{"compound": "NaZnSb2", "space_group": "Pmmn", "system": "(103) surface", "method": "r²SCAN+rVV10", "specific surface energy [J m-2]": 0.46}
{"compound": "Hg2CdO6S", "space_group": "P-1", "system": "element: O, site: O2", "method": "the Bethe-Salpeter equation for an X-ray absorption spectrum (on r²SCAN's bands)", "remark": "at one of O's 6 sites", "BSE-calculated cross-section σ at the first peak of the oxygen K-edge NEXAFS spectrum [Mb]": 2.36}